First-principles data

InGaS3 in #169, Ge-for-Ga substitution, 1 in 6 | hybrid DFT (HSE06) (remark: doubtful: it includes the strain energy of another functional's geometry) | substitution energy E_sub 2.47 eV
ordered Ga0.2Al0.8As0.4Sb0.6 in #119, Ge-for-Ga substitution, 1 in 5 | r2SCAN+SOC (remark: doubtful: it includes the strain energy of another functional's geometry) | substitution energy E_sub 1.58 eV
ordered InP0.875As0.125 in #47, neutral P vacancy (site 3 of 4), 32-atom cell, from the pure elements | DFT (LDA) (remark: doubtful: it includes the strain energy of another functional's geometry) | formation energy E_f 0.11 eV
In3N2P in #36 | DFT (r2SCAN) | N(E) within ~0.4 eV of E_F 0.051 states/eV per atom
(100)-oriented Zr2ZnAl surface in #139, 4.3 Å film | DFT (r2SCAN) | nearest-neighbor distance averaged over all atoms 2.785 Å | extent of the slab's atomic coordinates along the surface normal 2.271 Å | shortest interatomic distance d_min 2.771 Å
LuCu2Si2 in #139 | DFT-PBEsol | volume 14.8 Å^3/atom
(100)-oriented ordered Hg0.5Zn0.5Se surface in #33, 7.2 Å film | hybrid DFT (HSE06) | computed energy band gap 1.90 eV
L21 Rh2CuSn | DFT (r2SCAN) | N(E) within ~0.4 eV of E_F 0.429 states/eV per atom
CdInGaSiAs4 in #82 | DFT (r2SCAN) | ΔH_f -0.31 eV/atom
Ru3Pt2Ni in Cm | DFT-PBEsol | N(E) within ~0.2 eV of E_F 1.204 states/eV per atom | Hill shear modulus 123.1 GPa | Young's modulus E in the Hill approximation 325.0 GPa | Poisson's ratio (Voigt–Reuss–Hill average) 0.320 | longitudinal sound velocity v_l (polycrystalline) 5.495 km/s | transverse acoustic velocity v_T in polycrystalline form 2.825 km/s
ordered Zr1.5Ti0.5Ni2InSb in #5 | HSEsol (remark: doubtful) | harmonic mean of the directional hole effective masses 0.628 m0
ordered Hf2.5Ti0.5Rh2 in #123 | DFT-PBEsol | bulk modulus 172 GPa
(100)-oriented Ti2IrSi2 surface in #127, 6.1 Å film | N12 | work function Φ 3.96 eV
ordered Sr1.5Ca0.5Zn in #123, neutral Sr vacancy (14-fold site), 24-atom cell | EV93 | N(E) within ~0.4 eV of E_F 0.944 states/eV per atom
mitrofanovite Pt3Te4 in #166, Y-for-Pt substitution (next to 6 Te), 1 in 21 | DFT (r2SCAN) (remark: doubtful) | substitution energy E_sub -1.15 eV
FePd2Cu in P4/mmm | EAM (force field) (remark: doubtful: it relaxed to a cell whose proportions differ from the given one's by over 8%; without LO-TO splitting) | maximum zone-center phonon frequency (no LO-TO splitting) 245 1/cm
LiBeN in P21/c | HISS | computed widest band gap in the vicinity of the Fermi level 4.594 eV | computed energy gap between occupied and unoccupied states 4.594 eV
(100)-oriented RbAgInCl6 surface in #5, 13.8 Å film | DFT (LDA) | ionization potential (IP) 6.42 eV
PdNi2Ge2Si in #99 | DFT-PBEsol | computed energy band gap 0.00 eV
AuIn2 in #225, Ti-for-In substitution, 12.5% Ti | DFT (r2SCAN) | N(E) within ~0.4 eV of E_F 0.475 states/eV per atom | spin polarisation near the Fermi level 19.53 % | total spin magnetic moment of the cell 0.941 μB | highest spin magnetic moment among all atomic sites 0.775 μB
Ti4CrN5 in #166 | DFT-PBEsol | bulk modulus 296 GPa
Hf6NS in #163, neutral N vacancy, 32-atom cell | DFT (r2SCAN) | mean outward NN displacement Δr around the defect 0.011 Å | max. displacement of host atoms 0.039 Å
Ta2Co in #140, Mo-for-Co substitution, 1 in 8 | DFT (r2SCAN) | substitution energy E_sub 2.02 eV
BaAg10Zn2 in #2 | r2SCAN+D4 | N(E) within ~0.4 eV of E_F 0.313 states/eV per atom